We ran r²SCAN on a Zn atom (bonded to 4 O; 2.59 Å from the defect) at an O vacancy holding two H (charge +2; as one H on metal and a hydroxyl; the missing O was bonded to 3 In and 1 Zn; nearest metals Zn at 1.8 Å, In at 2.2 Å, In at 2.3 Å, In at 2.8 Å and In at 3.0 Å) in amorphous In-Zn-O with In:Zn = 1:1 (remark: such values missed their lab check; a learned potential made the glass) and found that its zinc-67 quadrupolar coupling C_Q is 17.0 MHz and its η (EFG) is 0.88. We ran r2SCAN on r2SCAN+rVV10 geometries on a surface Cu atom (bonded to H and 8 Cu, and to Si of the adsorbate; 0.1 Å above the adsorbate-free surface's top heavy atom) beside reacted SiHCl3 (split into Cl2HSi (on Cu) and Cl (on Cu)) on adsorbate-free Cu (100) facet (coverage 0.99 per nm²) (remark: other products may be lower) and found that its ground-state QTAIM charge of Cu is 0.06 e and its net Bader charge of the core-ionized copper atom, core-hole charge included is 0.55 e.